r²SCAN run on TiW3 (C2/m), -2% uniaxial strain along [010] finished: volume = 15.8 Å³/atom
PW91 run on bismuth iron aluminum oxide (Bi2FeAlO6) (R3) finished: largest spin moment on one atom = 3.888 μB
GGA-PBE run on tantalum vanadium nitride (Ta4VN5) (P-6m2), +1.6% biaxial strain in the (0001) plane finished: density of states within about 0.2 eV of the Fermi level = 0.078 states/eV per atom
PBE+D3(BJ) run on bismuth selenide (Bi2Se) (P-3m1), +3.6% uniaxial strain along [11-20], other dimensions held (remark: doubtful) finished: density of states within about 0.4 eV of the Fermi level = 0.474 states/eV per atom, energy relative to the unstrained cell = 8.344 meV/atom